Computed values

r2SCAN on HSE06 geometries gives a Co-on-Hf substitution in HfZrO4 (Pc) (polar orthorhombic phase, Hf and Zr in alternate (001) planes, charge -2, spin 3/2, about C1 symmetry, nucleus: Zr with 7 O at 1.98 to 2.29 Å, 3.6 Å from the atom with the most spin) (remark: hardly checked against measurements for such a metal; the isotropic part is numerically unsure by about 3 MHz; the isotropic part lacks core polarization; in a test radical the isotropic part was over 25% off the all-electron value) an isotropic ⁹¹Zr hyperfine coupling a of -0.58 MHz.
r2SCAN molecular dynamics gives a recoiling Te atom in Sb2Te3 (tetradymite structure, bonded to 6 Sb, 140-atom cell at 0 K, at r2SCAN+rVV10's lattice, kicked along [0.09 0.91 -1 -0.23], 41° from pointing at a bonded neighbour, on a line that passes 0.9 Å from the Te atom 4.3 Å ahead, one trajectory after a recoil of 17.2 eV) a potential energy over the perfect crystal's (at 7.4 fs) of 0.30 eV, a potential energy over the perfect crystal's (at 11.87 fs) of 0.80 eV, a potential energy over the perfect crystal's (at 16.41 fs) of 1.62 eV, a potential energy over the perfect crystal's (at 23.5 fs) of 3.45 eV, a potential energy over the perfect crystal's (at 36.8 fs) of 6.81 eV and a potential energy over the perfect crystal's (at 53.2 fs) of 7.11 eV.
hybrid DFT (HSE06) gives Hf on Y's site next to Hf on Y's site in cubic Y2O3 (Ia-3) (charge -1, spin 1/2, on the Y site with 6 O at a mean 2.28 Å and the Y site with 6 O at a mean 2.28 Å, about C1 symmetry, nucleus: Y with 6 O at 2.25 to 2.36 Å, 3.77 Å from the atom with the most spin) (remark: hardly checked against measurements for such a metal; the orbital term is left out, and may be large; the isotropic part lacks core polarization) an isotropic ⁸⁹Y hyperfine coupling a of -28.2 MHz and an axial ⁸⁹Y hyperfine coupling b (A∥ = a + 2b) of -3.49 MHz.
PBEsol on r2SCAN+rVV10 geometries predicts that a short-circuited Ru(0001)/Hf0.5Zr0.5O2(111)/Ru(0001) capacitor with a polar Pca2_1 film (6 cation planes thick, ordered alloy, hcp Ru strained to fit the film, abrupt single-domain model, polarization relative to cubic fluorite, Ta replacing the metal in the top electrode's first plane, P pointing toward the top interface) (remark: the same calculation in HSE06 missed its lab check; the film became distorted at an interface) has an electron barrier (interface that the polarization points away from) of 1.50 eV, an electron barrier (interface that the polarization points toward) of 1.01 eV, a hole barrier (interface that the polarization points away from) of 2.52 eV and a hole barrier (interface that the polarization points toward) of 3.00 eV.
ωB97X-D3(BJ) gives the reactant complex of the gas-phase oxidative addition NbHCp2 + SiH2Cl2 → NbH2(SiHCl2)Cp2 (triplet electronic state) an entropy at 298 K and 1 bar relative to the separated reactants of -150.0 J/(mol K), a total Hirshfeld charge on the first reactant's atoms of 0.08 e and a net spin population on the first reactant's atoms of 1.96.
r2SCAN with HSE06 band edges gives an Ir-on-Li substitution in ferroelectric LiNbO3 (μi = μi(pure element) for every species) (remark: not checked against measurements) a formation energy with Fermi level in mid gap of 3.35 eV and a most stable charge with Fermi level in mid gap of 2 e.
LAK ΔSCF on r2SCAN geometries predicts that a Ga atom (with a share of the trapped electrons; neighbours O at 1.89, 1.89 and 1.95 Å; nearest metal In at 2.88 Å; 1.5 Å from the defect) at an O vacancy (charge 0; the missing O was bonded to 3 In and 1 Ga; nearest metals Ga at 1.5 Å, In at 2.2 Å, In at 2.2 Å, In at 2.8 Å and In at 3.6 Å) in amorphous In-Ga-Zn oxide (In:Ga:Zn = 10:1:1) (remark: not checked against measurements; a learned potential made the glass; the structure isn't a minimum in HSE06; includes a lasting rearrangement of the glass) has a core-level Ga 2p binding-energy shift (relative to its element's mean in the defect-free film) of -0.48 eV.
rev-vdW-DF2 gives the reaction MoOCl4* + SiCl3* → MoOCl3* + SiCl4* on Mo/Si-terminated tetragonal MoSi2(110) (remark: this method puts whole depositions too far uphill) a reaction energy (each species adsorbed separately) of -0.29 eV.